{"compound": "CsLi2RhCl6", "space_group": "R-3", "system": "at 6 GPa", "method": "N12-SX", "theoretical minimum direct band gap [eV]": 3.971}
{"compound": "Ir4As4TeSe3", "space_group": "R3", "method": "DFT-r2SCAN", "minimum optical phonon frequency ω_min at the Γ point (imaginary modes negative) [cm^-1]": 114.6}
{"compound": "Cu3S2", "space_group": "R32", "method": "DFT-r2SCAN", "DOS within ~0.2 eV of EF [states/eV per atom]": 1.006}
{"compound": "Y2S2Te", "space_group": "Immm", "method": "DFT-HSE06", "a-axis length [Å]": 4.190, "lattice constant b [Å]": 5.341, "c-axis lattice parameter [Å]": 13.49, "ρ [g/cm3]": 4.066, "average nearest-neighbor distance [Å]": 2.790, "mean Te–neighbor distance (4 nearest neighbors) [Å]": 3.068}
{"compound": "Nb2TaTi", "space_group": "Pmmm", "method": "DFT-HSE06", "incompressibility [GPa]": 170}
{"compound": "ordered AlSb0.25As0.75", "space_group": "P-43m", "method": "LC-ωPBE", "remark": "doubtful: it includes the strain energy of another functional's geometry", "energy of mixing ΔE_mix (reference states: AlAs and AlSb, both in space group F-43m) [meV per atom]": 32.64}
{"compound": "SnPdScMg", "space_group": "F-43m", "method": "DFT-HSE06", "theoretical VBM–CBM gap [eV]": 0.00}
{"compound": "TiNbCN", "space_group": "Pmma", "method": "PET-OMat-S (machine-learned potential)", "atomic volume [Å3/atom]": 10.6}
{"compound": "YGe3", "space_group": "Cmcm", "system": "+0.8% biaxial strain in the (010) plane", "method": "AM05", "DOS within ~0.2 eV of EF [states/eV per atom]": 0.323}
{"compound": "Ti2Mg2SrO7", "space_group": "Imm2", "method": "DFT-r2SCAN", "maximum first-shell Mg–neighbour separation r_max [Å]": 2.201}
{"compound": "AuNb2C", "space_group": "R-3m", "method": "SOGGA", "atomic volume [Å3/atom]": 14.5}
{"compound": "Nb4CN3", "space_group": "Amm2", "method": "SevenNet-l3i5 (machine-learned potential)", "Voigt–Reuss–Hill shear modulus [GPa]": 170.5, "polycrystalline Young's modulus (Hill) [GPa]": 433.3, "Poisson's ratio (Voigt–Reuss–Hill average)": 0.271, "polycrystalline longitudinal sound velocity [km s⁻¹]": 8.305, "transverse acoustic velocity vT in polycrystalline form [km s⁻¹]": 4.655, "θD from the mean sound velocity [K]": 688.7}